HgZnSTe in P3m1 by Stillinger-Weber (force field) => c44 21.30 GPa, Voigt-Reuss-Hill Poisson ratio ν_VRH 0.336, polycrystalline longitudinal elastic wave velocity vl 3.794 km/s, S-wave velocity of the polycrystalline material 1.884 km/s, elastic Debye temperature θD 210.8 K
In2PAs in P3m1 by GFN1-xTB (tight binding) => c44 15.64 GPa, Voigt-Reuss-Hill Poisson ratio ν_VRH 0.360, HV (empirical estimate) 2.787 GPa, polycrystalline longitudinal elastic wave velocity vl 4.068 km/s, S-wave velocity of the polycrystalline material 1.901 km/s, elastic Debye temperature θD 211.7 K